Simulation summary

[r2SCAN + spin-orbit coupling] OsHfSi (#189) (remark: not checked against measurements; the lattice has imaginary phonons at 295 K in one or more functionals): ballistic conductance per area (across the (0001) plane) = 0.817 ×10¹⁵ S/m², ballistic conductance per area (across the (10-10) plane) = 0.248 ×10¹⁵ S/m², ballistic conductance per area (across the (11-20) plane) = 0.246 ×10¹⁵ S/m², ballistic conductance per area (across the (10-11) plane) = 0.712 ×10¹⁵ S/m², ballistic conductance per area (mean over all planes) = 0.504 ×10¹⁵ S/m²
[r2SCAN + spin-orbit coupling] Cu3Au-type Ir3Sc (remark: not checked against measurements): ballistic conductance per area (across the (001) plane) = 1.06 ×10¹⁵ S/m², ballistic conductance per area (across the (110) plane) = 1.07 ×10¹⁵ S/m², ballistic conductance per area (across the (111) plane) = 1.07 ×10¹⁵ S/m², ballistic conductance per area (mean over all planes) = 1.07 ×10¹⁵ S/m²
[LAK] Pb3Li8 (#166), r2SCAN structure: ballistic conductance per area (across the (0001) plane) = 0.221 ×10¹⁵ S/m², ballistic conductance per area (across the (10-10) plane) = 0.361 ×10¹⁵ S/m², ballistic conductance per area (across the (11-20) plane) = 0.358 ×10¹⁵ S/m², ballistic conductance per area (across the (10-11) plane) = 0.356 ×10¹⁵ S/m²
[r2SCAN] Ru3La2Ge5 (#72), r2SCAN structure, axes c < a < b: ballistic conductance per area (across the (111) plane) = 0.112 ×10¹⁵ S/m²